{"compound": "Y-Cu-Ag compound Y₄CuAg", "space_group": "P4/mmm", "method": "DFT (r2SCAN)", "mean Bader basin volume (Y) [Å³]": 23.1, "mean Bader basin volume (Cu) [Å³]": 28.9, "mean Bader basin volume (Ag) [Å³]": 32.1}
{"compound": "Mg2Cu5Zn5", "space_group": "Pmmm", "method": "DFT (r2SCAN)", "reflectance (450 nm) [%]": 62, "reflectance (550 nm) [%]": 78, "reflectance (633 nm) [%]": 77, "reflectance (650 nm) [%]": 77}